Hf3Zr4TaN8 (space group P3m1), substitutional O impurity at the N site (site 3 of 8), doped with 4.17% oxygen; mBEEF; electronic DOS in a window of about ±0.4 eV centered on the Fermi energy 0.274 states/eV per atom
Heusler TiCo2Sn (space group Fm-3m); PBEsol; calculated VBM–CBM gap 0.00 eV
VMo (space group Pmmn), substitutional Ta impurity at the vanadium site (next to 8 Mo and 6 V), doped with 12.5% tantalum; HSE06; electronic DOS in a window of about ±0.4 eV centered on the Fermi energy 0.639 states/eV per atom
Ca3Bi3As2PS3 (space group Cm); GLLB-SC; calculated VBM–CBM gap 1.85 eV
Y6PdBi2 (space group P-62m); PET-MAD-S 1.6 (machine-learned potential); softest optical mode frequency at q = 0 (negative if unstable) 55.46 cm-1
MnFe3Co (space group Imm2), (100) surface, 4.8 Å film; PET-OMat-S (machine-learned potential) (remark: doubtful: the cells may differ in a second way, such as a distortion that only some of them made, so their differences needn't come from the stated change); surface energy γ 2.59 J/m²
Cu9CoSb2 (space group P-3m1); TM (remark: doubtful: it includes the strain energy of another functional's geometry); enthalpy of formation 0.12 eV/atom
RhCu5 (space group R32); HSE06 (remark: doubtful: it includes the strain energy of another functional's geometry); enthalpy of formation 0.02 eV/atom